Calculated properties

[r²SCAN] Y7Ga16Sb (Amm2), (211) surface: surface energy = 0.9 J/m²
[r²SCAN] LaPtCu4 (F-43m), (111) surface: surface energy = 1.2 J/m²
[r²SCAN] tetragonal Pt2 Sb1 Sc2 Sn1(112) slab (P-4m2): surface energy = 1.4 J/m²
[r²SCAN] triclinic Mg1 Mn1 O4(100) slab (P-1): surface energy = 0.4 J/m²
[r²SCAN] orthorhombic Ge1 Hf2 Si3(104) slab (Amm2): surface energy = 1.5 J/m²
[r²SCAN] Ti3Mo4 (R-3m), (01-12) surface: surface energy = 2.6 J/m²
[r²SCAN] tetragonal Lu1 Ni8 Pd10 Sc1 Ti4(112) slab (P4mm), no spin: surface energy = 2.1 J/m²
[r2SCAN+rVV10] orthorhombic Cr2 Mn1 O5(131) slab (Cmcm): surface energy = 1.5 J/m²
[r²SCAN] double perovskite Sr₂LuNbO₆(001) slab: surface energy = 1.2 J/m²
[r²SCAN] orthorhombic Ba1 Sc2 Se4(101) slab (Pnma): surface energy = 0.7 J/m²
[r²SCAN] AlWO4 (C2/m), (100) surface: surface energy = 1.7 J/m²
[r²SCAN] cubic N8 Sc6 W1(311) slab (Fm-3m): surface energy = 2.0 J/m²